gaseous HfF3(OH), name: trifluoro(hydroxo)hafnium
functional: ωB97M-V without VV10//ωB97X-D3(BJ)
remark: not checked against measurements
isotropic static electronic polarizability: 5.82 Å³

Sn monovacancy in a freestanding 1T-phase SnSe<sub>2</sub> monolayer
functional: DFT-HSE06
remark: the same atoms are lower as another defect; such sites, shapes and spins missed their lab check
total magnetic moment (spin only) in charge state +2: 0.0 μ_B
total magnetic moment (spin only) in charge state +1: 1 μ_B
total magnetic moment (spin only) in charge state 0: 0.0 μ_B
total magnetic moment (spin only) in charge state -1: 1 μ_B
total magnetic moment (spin only) in charge state -2: 0.0 μ_B

isolated system of one neutral helium atom and one neutral bismuth atom, lowest electronic state found, spin-unrestricted
functional: scalar-relativistic LDA
remark: unlike r2SCAN's
2M_S at R = 2 Å: 1

Mo((CH3)3CN)2Cl2 adsorbed on Mo(110) precovered with 6.8 N per nm², 1.75 nm² cell
functional: rev-vdW-DF2
remark: the surface itself rearranges; the layer rearranges into a higher form than its reference, and a lower one may exist; it may split as it lands
Bader charge on the adsorbate (net): -1.40 e
change in surface work function after adsorption: -0.73 eV
highest harmonic wavenumber of the adsorbate: 3057 cm-1